HSE06 predicts that the point defect Hᵢ in monoclinic HfO₂ (P2₁/c) (charge 0, spin 1/2, about C1 symmetry, nucleus: Hf with 7 O at 2.05 to 2.26 Å and 1 H at 2.13 Å, 2.13 Å from the atom with the most spin) (remark: this charge is never the stable one; the isotropic part lacks core polarization) has a ¹⁷⁷Hf A-tensor eigenvalue of smallest magnitude of 11.7 MHz, an intermediate-magnitude principal value of the ¹⁷⁷Hf hyperfine tensor of 12.7 MHz and a ¹⁷⁷Hf A-tensor eigenvalue of largest magnitude of 35.3 MHz.